Computed values

Formula, Space group, Method, Formation energy per atom [eV/atom]
MgNaPd3Tl, P-6m2, r2SCAN, -0.3